Relaxed structures from a DFT study of In on Al's site at the perfect basal screw dislocation in AlN (P63mc)

They can include metastable forms and reference structures, such as a clean host or a free molecule. Learned potentials proposed many of the starting structures, and made any amorphous part.

The defect in the dipole's cell (Al287InN288, charge +1, net moment 1 μB), relaxed in r2SCAN:
576
Lattice="16.2484 -14.9327 1.5532 16.1962 14.9327 -1.5536 0 0 12.4276" pbc="T T T"
N 22.727 7.175 -0.648
Al 10.133 7.763 -0.605
Al 20.933 7.77 -0.476
N 20.939 9.667 -0.454
Al 11.945 10.225 -0.453
N 20.93 4.703 -0.374
Al 11.945 5.282 -0.39
N 11.929 7.178 -0.442
N 17.33 7.178 -0.367
Al 15.536 7.764 -0.361
N 15.538 9.659 -0.361
Al 17.331 10.252 -0.355
N 15.54 4.687 -0.283
Al 17.331 5.284 -0.294
N 17.328 12.148 -0.285
Al 15.536 12.735 -0.261
N 11.929 2.192 -0.165
Al 20.898 2.807 -0.235
N 17.319 2.197 -0.125
Al 15.531 2.79 -0.135
N 15.554 -0.296 0.114
N 20.915 -0.311 0.146
Al 17.337 0.298 0.083
Al 11.96 0.29 0.159
Al 22.668 0.315 0.184
N 3.776 2.201 0.185
Al 29.062 2.793 0.196
Al 15.556 -2.194 0.262
N 11.961 -2.794 0.359
Al 20.941 -2.21 0.358
N 10.199 -0.304 0.354
N 25.397 2.171 0.371
Al 10.176 -2.192 0.508
Al 7.44 2.789 0.511
N 10.162 -5.264 0.631
Al 22.747 -4.696 0.599
N 22.728 -2.804 0.55
N 7.441 4.686 0.577
Al 25.441 5.289 0.616
N 26.385 -5.266 0.924
Al 6.534 -4.668 0.936
Al 9.225 5.274 0.947
N 9.215 7.175 0.933
Al 23.64 7.773 0.879
N 6.523 -2.769 0.965
Al 26.409 -2.252 1.007
N 26.477 -0.384 1.046
Al 23.652 2.793 1.028
N 23.659 4.687 0.979
N 20.025 7.185 1.094
Al 12.842 7.758 1.12
N 12.846 9.649 1.109
Al 20.027 10.254 1.116
N 28.198 -2.82 1.197
Al 4.731 -2.198 1.176
N 9.179 2.186 1.231
N 12.848 4.688 1.191
Al 20.023 5.292 1.18
N 14.635 7.173 1.193
Al 18.23 7.77 1.178
N 18.233 9.665 1.189
Al 14.639 10.245 1.193
Al 6.48 0.324 1.306
N 18.234 4.693 1.266
Al 14.642 5.278 1.255
N 14.636 12.142 1.276
Al 18.229 12.738 1.277
N 4.721 -0.301 1.377
N 31.782 -0.299 1.444
Al 28.198 0.281 1.383
N 14.628 2.196 1.436
N 20.003 2.196 1.365
Al 12.842 2.794 1.374
Al 18.217 2.796 1.405
Al 1.123 0.299 1.466
N 14.651 -12.739 1.681
Al 18.242 -12.136 1.703
N 12.872 -0.301 1.728
N 18.238 -0.298 1.663
Al 14.651 0.295 1.651
Al 20.014 0.303 1.661
N 28.137 2.183 1.739
N 18.256 -10.238 1.844
N 14.658 -2.787 1.833
Al 18.246 -2.197 1.825
N 23.551 -0.352 1.839
Al 4.682 2.807 1.779
N 12.871 -10.246 1.931
Al 14.665 -9.651 1.86
Al 20.047 -9.643 1.927
N 14.656 -7.756 1.919
Al 18.251 -7.164 1.929
N 18.253 -5.269 1.916
Al 14.659 -4.682 1.917
N 20.039 -2.789 1.918
Al 12.867 -2.197 1.884
Al 9.22 0.272 1.901
N 6.439 2.179 1.935
Al 26.383 2.843 1.911
N 20.047 -7.75 2.012
Al 12.864 -7.162 1.993
N 12.865 -5.271 2.004
Al 20.047 -4.686 1.983
N 9.237 -2.772 2.106
Al 23.64 -2.232 2.115
N 26.38 4.715 2.122
Al 6.504 5.271 2.118
N 9.238 -7.749 2.18
Al 23.669 -7.169 2.226
N 23.676 -5.26 2.188
Al 9.247 -4.674 2.2
N 7.454 -5.258 2.465
Al 25.469 -4.676 2.463
Al 7.453 -2.187 2.507
N 10.156 4.684 2.547
Al 22.725 5.284 2.543
N 22.728 7.179 2.457
Al 10.133 7.764 2.501
N 25.457 -2.751 2.552
Al 20.933 7.772 2.63
N 3.823 -2.783 2.729
N 7.502 -0.29 2.716
N 22.68 2.176 2.731
N 20.934 4.702 2.732
Al 11.944 5.282 2.717
N 11.928 7.179 2.666
N 17.331 7.179 2.74
Al 15.536 7.765 2.745
N 15.538 9.66 2.745
N 20.938 9.669 2.653
Al 11.943 10.231 2.655
Al 29.094 -2.207 2.78
In 25.403 0.278 2.782
Al 10.156 2.799 2.773
N 15.541 4.687 2.824
Al 17.332 5.284 2.812
Al 17.332 10.252 2.752
N 17.328 12.149 2.822
Al 15.537 12.736 2.847
N 29.085 -0.304 2.943
N 11.928 2.192 2.942
Al 20.908 2.806 2.876
N 2.027 -0.296 2.993
Al 3.808 0.309 2.978
Al 30.877 0.293 3.013
N 17.32 2.197 2.983
Al 15.531 2.791 2.972
N 17.342 -12.735 3.233
N 15.554 -0.296 3.223
Al 17.338 0.299 3.193
Al 15.555 -12.141 3.25
N 20.906 -0.306 3.274
Al 11.959 0.29 3.266
Al 22.646 0.322 3.311
N 3.775 2.2 3.291
Al 29.062 2.8 3.304
N 15.562 -10.244 3.398
Al 17.355 -9.648 3.404
N 17.348 -2.784 3.388
Al 15.556 -2.194 3.369
N 20.957 -10.228 3.48
Al 11.975 -9.634 3.508
N 17.351 -7.753 3.475
Al 15.558 -7.164 3.472
N 15.558 -5.27 3.471
Al 17.352 -4.68 3.461
N 11.961 -2.794 3.466
Al 20.938 -2.205 3.474
N 10.199 -0.304 3.46
N 25.417 2.358 3.52
N 11.955 -7.744 3.556
Al 20.956 -7.169 3.581
N 20.96 -5.27 3.556
Al 11.959 -4.687 3.565
Al 10.176 -2.193 3.615
Al 7.439 2.789 3.617
Al 10.156 -7.164 3.72
N 10.161 -5.266 3.739
Al 22.75 -4.681 3.719
N 22.735 -2.778 3.681
N 7.441 4.686 3.683
Al 25.445 5.274 3.735
N 22.753 -7.76 3.754
N 26.386 -5.265 4.03
Al 6.534 -4.669 4.043
N 9.215 7.174 4.038
Al 23.643 7.769 3.988
N 6.523 -2.77 4.072
N 23.649 4.711 4.093
Al 9.225 5.273 4.053
Al 26.419 -2.219 4.181
Al 23.644 2.821 4.173
N 20.026 7.185 4.2
Al 12.841 7.761 4.227
N 12.845 9.653 4.216
Al 20.027 10.255 4.223
N 28.198 -2.808 4.309
Al 4.731 -2.198 4.282
N 9.179 2.185 4.338
N 12.849 4.688 4.297
Al 20.024 5.293 4.287
N 14.635 7.175 4.299
Al 18.23 7.77 4.285
N 18.233 9.664 4.296
Al 14.64 10.245 4.301
Al 6.48 0.324 4.412
N 18.234 4.695 4.373
Al 14.642 5.279 4.362
N 14.641 12.14 4.385
Al 18.229 12.738 4.384
N 4.72 -0.301 4.483
N 26.509 -0.339 4.498
N 31.781 -0.297 4.549
N 14.628 2.195 4.542
N 20.002 2.202 4.473
Al 12.842 2.793 4.48
Al 18.217 2.798 4.512
Al 1.123 0.3 4.571
Al 28.24 0.306 4.553
N 14.649 -12.739 4.786
Al 18.242 -12.135 4.809
N 12.872 -0.301 4.835
N 18.238 -0.296 4.775
Al 14.651 0.295 4.759
Al 20.012 0.311 4.783
N 18.256 -10.237 4.95
N 14.658 -2.787 4.94
Al 18.246 -2.195 4.934
N 28.165 2.203 4.857
Al 4.681 2.806 4.885
N 12.87 -10.24 5.036
Al 14.666 -9.649 4.967
Al 20.047 -9.642 5.033
N 14.657 -7.754 5.027
Al 18.252 -7.164 5.036
N 18.254 -5.269 5.023
Al 14.659 -4.681 5.024
N 20.038 -2.787 5.03
Al 12.867 -2.197 4.991
N 23.737 -0.286 5.012
Al 9.219 0.272 5.008
N 6.439 2.178 5.04
N 20.048 -7.749 5.118
Al 12.865 -7.16 5.103
N 12.865 -5.27 5.111
Al 20.048 -4.684 5.093
Al 26.398 2.833 5.072
N 9.236 -2.773 5.213
Al 23.674 -2.193 5.242
Al 6.504 5.269 5.225
N 9.241 -7.757 5.291
Al 23.667 -7.173 5.333
N 23.675 -5.267 5.296
Al 9.247 -4.675 5.308
N 26.382 4.71 5.256
N 7.454 -5.261 5.572
Al 25.468 -4.691 5.572
Al 7.453 -2.187 5.614
N 22.727 7.183 5.57
Al 10.134 7.759 5.609
N 25.453 -2.784 5.67
N 10.156 4.683 5.653
Al 22.723 5.289 5.658
Al 20.932 7.773 5.738
N 3.823 -2.783 5.836
N 7.501 -0.289 5.822
N 22.666 2.185 5.832
N 20.932 4.707 5.842
Al 11.945 5.281 5.824
N 11.929 7.177 5.772
N 17.331 7.179 5.846
N 20.938 9.67 5.76
Al 11.939 10.236 5.761
Al 29.103 -2.202 5.895
Al 10.156 2.798 5.879
N 15.54 4.688 5.93
Al 17.332 5.285 5.919
Al 15.536 7.765 5.853
N 15.539 9.659 5.853
Al 17.332 10.252 5.859
N 17.33 12.148 5.93
Al 25.444 0.283 5.959
N 11.928 2.191 6.048
Al 20.903 2.811 5.987
Al 15.54 12.735 5.956
N 2.028 -0.295 6.099
N 29.129 -0.305 6.077
Al 3.808 0.309 6.085
Al 30.899 0.297 6.133
N 17.318 2.198 6.089
Al 15.53 2.792 6.079
N 17.344 -12.735 6.338
N 15.554 -0.296 6.33
Al 17.336 0.301 6.302
Al 15.557 -12.14 6.356
N 20.942 -0.302 6.373
Al 11.959 0.29 6.373
Al 22.698 0.327 6.424
N 3.776 2.2 6.397
Al 29.078 2.8 6.422
N 15.563 -10.243 6.504
Al 17.355 -9.648 6.511
N 17.347 -2.784 6.496
Al 15.555 -2.194 6.477
N 20.957 -10.229 6.586
Al 11.975 -9.638 6.622
N 17.352 -7.753 6.582
Al 15.558 -7.164 6.58
N 15.558 -5.27 6.578
Al 17.352 -4.68 6.568
N 11.961 -2.794 6.573
Al 20.948 -2.202 6.58
N 10.198 -0.305 6.567
N 25.407 2.184 6.591
N 11.956 -7.746 6.664
Al 20.957 -7.168 6.688
N 20.962 -5.269 6.662
Al 11.959 -4.687 6.673
Al 10.176 -2.193 6.722
Al 7.439 2.787 6.724
Al 10.157 -7.165 6.827
N 10.162 -5.266 6.846
Al 22.753 -4.676 6.824
N 22.742 -2.773 6.784
N 7.44 4.683 6.789
Al 25.446 5.288 6.847
N 22.752 -7.764 6.861
N 26.388 -5.274 7.137
N 9.214 7.17 7.145
Al 23.642 7.775 7.098
Al 6.535 -4.669 7.15
N 6.523 -2.77 7.179
N 23.661 4.69 7.196
Al 9.224 5.271 7.16
Al 26.408 -2.201 7.269
Al 23.657 2.795 7.267
N 20.025 7.187 7.308
Al 12.841 7.761 7.333
N 12.844 9.653 7.321
Al 20.028 10.254 7.331
N 28.19 -2.802 7.413
Al 4.732 -2.199 7.39
N 9.179 2.185 7.444
N 12.849 4.686 7.404
Al 20.022 5.295 7.395
N 14.634 7.174 7.406
Al 18.23 7.77 7.392
N 18.234 9.665 7.403
Al 14.638 10.245 7.407
N 26.441 -0.317 7.463
Al 6.48 0.324 7.52
N 18.233 4.695 7.48
Al 14.641 5.279 7.468
N 14.638 12.14 7.491
Al 18.231 12.738 7.491
N 4.721 -0.301 7.59
Al 28.199 0.29 7.637
N 14.627 2.195 7.649
N 19.998 2.199 7.577
Al 12.841 2.793 7.587
Al 18.215 2.798 7.619
N 31.794 -0.299 7.664
Al 1.13 0.3 7.682
N 14.663 -12.736 7.898
Al 18.243 -12.136 7.916
N 12.871 -0.301 7.942
N 18.246 -0.296 7.877
Al 14.65 0.295 7.865
Al 20.026 0.308 7.881
N 14.657 -2.788 8.046
Al 18.249 -2.196 8.039
N 28.154 2.192 7.956
Al 4.681 2.806 7.993
N 12.877 -10.24 8.148
N 18.256 -10.238 8.056
Al 14.669 -9.649 8.076
Al 20.047 -9.643 8.139
N 14.658 -7.754 8.134
Al 18.252 -7.164 8.143
N 18.255 -5.269 8.129
Al 14.658 -4.682 8.131
N 20.041 -2.787 8.132
Al 12.866 -2.197 8.098
N 23.732 -0.291 8.119
Al 9.219 0.271 8.116
N 6.439 2.178 8.148
Al 26.38 2.801 8.148
N 20.048 -7.75 8.224
Al 12.864 -7.163 8.211
N 12.864 -5.272 8.219
Al 20.049 -4.684 8.198
N 9.237 -2.773 8.32
Al 23.675 -2.195 8.347
Al 6.504 5.267 8.331
N 9.239 -7.75 8.401
Al 23.667 -7.174 8.439
N 23.675 -5.27 8.4
Al 9.248 -4.674 8.415
N 26.376 4.685 8.351
N 7.454 -5.257 8.68
Al 25.468 -4.689 8.673
Al 7.453 -2.187 8.721
N 22.728 7.176 8.674
Al 10.134 7.756 8.714
N 25.455 -2.787 8.764
N 10.156 4.682 8.76
Al 22.726 5.279 8.76
Al 20.933 7.771 8.845
N 3.825 -2.783 8.944
N 7.501 -0.29 8.929
N 22.661 2.178 8.93
N 20.932 4.704 8.948
Al 11.945 5.28 8.93
N 11.93 7.174 8.878
N 20.939 9.668 8.867
Al 11.938 10.233 8.867
Al 29.098 -2.204 8.998
Al 25.442 0.269 8.99
Al 10.156 2.797 8.987
N 15.539 4.688 9.037
Al 17.331 5.284 9.026
N 17.33 7.179 8.954
Al 15.536 7.764 8.959
N 15.539 9.658 8.959
Al 17.332 10.252 8.965
N 17.33 12.148 9.036
Al 20.901 2.808 9.089
Al 15.539 12.735 9.06
N 2.032 -0.296 9.209
N 29.11 -0.308 9.165
Al 3.811 0.309 9.194
Al 30.886 0.294 9.233
N 11.929 2.191 9.156
N 17.317 2.197 9.195
Al 15.529 2.791 9.185
N 17.348 -12.735 9.448
N 15.554 -0.297 9.435
Al 17.337 0.299 9.404
Al 15.562 -12.139 9.468
N 20.94 -0.305 9.478
Al 11.959 0.29 9.48
Al 22.698 0.322 9.527
N 3.777 2.2 9.506
Al 29.066 2.793 9.523
N 15.565 -10.243 9.614
Al 17.357 -9.648 9.619
N 17.347 -2.786 9.6
Al 15.556 -2.195 9.582
N 20.956 -10.23 9.693
Al 11.97 -9.647 9.728
N 17.352 -7.753 9.689
Al 15.558 -7.165 9.687
N 15.558 -5.271 9.685
Al 17.352 -4.681 9.674
N 11.961 -2.794 9.681
Al 20.948 -2.205 9.684
N 10.199 -0.305 9.675
N 25.398 2.176 9.684
N 11.953 -7.752 9.772
Al 20.956 -7.171 9.794
N 20.961 -5.273 9.767
Al 11.96 -4.687 9.78
Al 10.176 -2.192 9.829
Al 7.44 2.789 9.832
Al 10.158 -7.162 9.936
Al 22.752 -4.681 9.926
N 22.739 -2.78 9.885
N 7.44 4.685 9.897
Al 25.445 5.278 9.945
N 22.751 -7.767 9.966
N 10.162 -5.265 9.954
N 26.388 -5.279 10.239
Al 23.642 7.77 10.202
Al 6.534 -4.668 10.258
N 6.523 -2.769 10.287
N 23.659 4.686 10.301
Al 9.225 5.272 10.268
N 9.216 7.172 10.254
Al 26.401 -2.213 10.357
Al 23.653 2.791 10.359
N 20.025 7.185 10.415
Al 12.841 7.758 10.439
N 12.845 9.649 10.426
Al 20.027 10.254 10.438
N 28.187 -2.806 10.519
Al 4.732 -2.198 10.497
N 26.432 -0.326 10.503
N 12.848 4.687 10.512
Al 20.021 5.293 10.5
N 14.635 7.174 10.513
Al 18.229 7.77 10.499
N 18.233 9.664 10.51
Al 14.639 10.243 10.513
Al 6.481 0.325 10.628
N 9.179 2.186 10.552
N 18.232 4.695 10.587
Al 14.642 5.278 10.576
N 14.64 12.138 10.596
Al 18.229 12.738 10.598
N 4.722 -0.301 10.699
Al 28.187 0.281 10.727
N 19.995 2.198 10.681
Al 12.842 2.793 10.695
Al 18.213 2.797 10.724
N 31.79 -0.3 10.764
Al 1.128 0.3 10.787
N 14.627 2.195 10.756
N 14.655 -12.738 11.003
Al 18.245 -12.135 11.024
N 12.872 -0.3 11.049
N 18.239 -0.298 10.98
Al 14.651 0.295 10.971
Al 20.016 0.306 10.98
Al 18.246 -2.198 11.144
N 28.144 2.184 11.061
Al 4.682 2.807 11.1
N 18.257 -10.238 11.164
Al 14.666 -9.651 11.182
Al 20.048 -9.644 11.246
N 14.656 -7.756 11.241
Al 18.252 -7.165 11.25
N 18.253 -5.271 11.236
Al 14.658 -4.683 11.238
N 14.657 -2.788 11.153
N 20.036 -2.792 11.235
Al 12.867 -2.196 11.205
N 23.718 -0.3 11.218
Al 9.22 0.272 11.223
Al 26.372 2.799 11.244
N 12.872 -10.246 11.254
N 20.047 -7.751 11.331
Al 12.863 -7.165 11.317
N 12.864 -5.273 11.325
Al 20.047 -4.688 11.302
N 6.439 2.179 11.256
N 9.237 -2.772 11.427
Al 23.669 -2.206 11.448
Al 6.505 5.27 11.44
N 9.24 -7.757 11.504
Al 23.667 -7.18 11.543
N 23.672 -5.28 11.502
Al 9.247 -4.673 11.521
N 26.373 4.682 11.454
N 7.454 -5.261 11.787
Al 25.464 -4.699 11.772
Al 7.453 -2.186 11.828
N 25.448 -2.803 11.854
N 10.156 4.684 11.868
Al 22.724 5.277 11.863
N 7.502 -0.289 12.037
Al 25.434 0.26 12.024
N 22.656 2.176 12.032
N 3.823 -2.783 12.05
Al 29.099 -2.21 12.1
Al 10.156 2.798 12.094
N 2.028 -0.296 12.315
N 29.116 -0.312 12.254
Al 3.808 0.309 12.3
Al 30.889 0.294 12.333
N 17.345 -12.735 12.554
Al 15.558 -12.14 12.572
N 15.564 -10.244 12.72
Al 17.356 -9.648 12.725
N 17.348 -2.785 12.707
N 20.957 -10.228 12.801
Al 11.967 -9.648 12.832
N 17.352 -7.754 12.796
Al 15.558 -7.165 12.793
N 15.558 -5.271 12.792
Al 17.352 -4.681 12.781
N 11.952 -7.753 12.878
Al 20.954 -7.173 12.901
N 20.955 -5.277 12.875
Al 11.96 -4.686 12.885
Al 10.158 -7.161 13.039
N 22.752 -7.762 13.077
